Computed values

H_i defect in amorphous Sn-Zn oxide, cation ratio Sn:Zn = 1:2, two H–Zn bonds (1.79 Å, 1.80 Å), first O neighbour of H at 2.19 Å, defect in the 0 charge state by DFT-r2SCAN (remark: a learned potential made the glass) => Bader atomic charge of H -0.17 e